According to vdW-DF2, K3Li5S4 (P-43m) (remark: doubtful: the cell and its end members may not have kept one structure) has a ΔH_mix relative to Li2S (Fm-3m) and K2S (Fm-3m) of 210.8 meV per atom.